DFT results

1. TiZrTaSe6 (space group P3m1), +1.5% biaxial strain in the (0001) plane, other dimensions held: rVV10 lowest optical phonon frequency at Γ (imaginary shown as negative) 19.89 cm-1
2. Zr<sub>2</sub>RuSi<sub>2</sub> (space group Immm), -1% [001] uniaxial strain: PBEsol density of states N(E) averaged over approximately E<sub>F</sub> ± 0.2 eV 0.571 states/eV per atom, strain energy 1.475 meV per atom, uniaxial stress σ (positive in tension) -2.881 GPa